Crystal; Case; Theory; Remark; Core-level Cl 2p3/2 binding-energy shift (relative to Cl bonded to Si in gaseous SiMe2Cl2) [eV]
amorphous HfO2 with 6.7 OH per nm²; "Cl atom (in C2H6ClSi; bonded to Si; accepting an H bond from O) of reacted SiMe2Cl2 (split into C2H6ClSi (on O) and Cl (on Hf)), coverage 0.84 per nm²"; HSE06 ΔSCF on r2SCAN+rVV10 geometries; "not checked against measurements; one small patch, and a learned potential made the glass; other products may be lower"; -1.51